First-principles data

With DFT (PBEsol), we obtain for HfCrTiN3 (No. 156) (remark: not the ground state) a magnetic moment of 0.30 μB per atom.
With PBE+D3(BJ), we obtain for Hf2ZrS6 (No. 148) ((0001) biaxial strain, ε = +0.75%) a lattice constant a of 6.299 Å, a lattice constant c of 17.18 Å, a density of 5.406 g/cm³, a mean distance to the nearest neighbour of 2.543 Å, a shortest distance from Hf to its first shell of neighbours of 2.541 Å and a longest distance from Hf to its first shell of neighbours of 2.541 Å.